First-principles data

Within GGA-PBEsol, Cd2SiO4 (cadmium orthosilicate) in Pbam, #55 is found to have a volume per atom of 10.8 Å³/atom. Within r²SCAN, Ta2Co7 in C2/m, #12 is found to have a volume per atom of 12.1 Å³/atom. Mn4GaC2As in P-6m2 was studied in GGA-PBEsol, where its volume per atom equals 10.7 Å³/atom. Within GGA-PBEsol, Ca2LaPO6 in P2_1/c, #14 is found to have a volume per atom of 12.1 Å³/atom. PNO2F6 in C2/m, #12 (+1% equibiaxial strain in (001)) was studied in BLYP+D3(BJ), where its volume per atom equals 11.3 Å³/atom. Zn6TeS5 in P31m, #157 was studied in GGA-PBEsol, where its volume per atom equals 20.5 Å³/atom. Li2ThBi2 in P-3m1 (at 3 GPa) was studied in r2SCAN+rVV10, where its volume per atom equals 26.6 Å³/atom. MnFe3Ni12 in P4/mmm (-0.5% uniaxial strain along [110]) was studied in r²SCAN, where its volume per atom equals 10.9 Å³/atom. Within HSE12s, AgCd5 in I4/mcm, #140 is found to have a volume per atom of 22.7 Å³/atom. AuPF6 in C2/c was studied in GGA-PBEsol (remark: doubtful), where its volume per atom equals 15.9 Å³/atom. Within PET-OMat-S (machine-learned potential), ScRuZn5 in P4/mmm, #123 is found to have a volume per atom of 17.3 Å³/atom. Within Stillinger-Weber (force field), Cd5ZnSe4Te2 in P3m1 is found to have a volume per atom of 28.7 Å³/atom.